dissociative electron capture by gaseous NbCl4 to give NbCl3 + Cl⁻
functional: PBE0-D3(BJ)//ωB97X-D3(BJ)
remark: not checked against measurements
thermochemical threshold energy at 0 K: 0.60 eV

molecular O2 trapped interstitially in an amorphous In/Ga/Zn oxide, In:Ga:Zn = 3:1:1, at a site beside a void where it rests at charge 0 as a triplet O2 molecule, with O bonded to no metal, and O bonded to no metal, Fermi level at the conduction band minimum, against O2 gas
functional: DD-PBE0
remark: a learned potential made the glass; not checked against measurements, and a related check on crystals missed; without dispersion; one site in one model
formation energy (charge 0): 0.78 eV
formation energy (charge -1): 0.41 eV
formation energy (charge -2): 0.10 eV

NH3* + O* → NH2* + OH* on Rh(211)
functional: optB88-vdW//rev-vdW-DF2
remark: not checked against measurements
reaction energy (each species adsorbed separately): -0.45 eV

ZnRhLa in Pnma, r2SCAN structure, axes b < a < c
functional: LAK
product ρλ of resistivity and mean free path (constant mean free path, along a): 27.4 ×10⁻¹⁶ Ω m²
product ρλ of resistivity and mean free path (constant mean free path, along b): 16.1 ×10⁻¹⁶ Ω m²
product ρλ of resistivity and mean free path (constant mean free path, along c): 37.3 ×10⁻¹⁶ Ω m²
product ρλ of resistivity and mean free path (constant mean free path, from the conductivity's mean over directions): 23.9 ×10⁻¹⁶ Ω m²